Simulation summary

| compound | symmetry | functional | Cs–neighbour distance averaged over the 8 closest atoms [angstrom] |
|---|---|---|---|
| Cs₃RbC₄N₄ | #42 | hybrid DFT (HSE06) | 3.422 |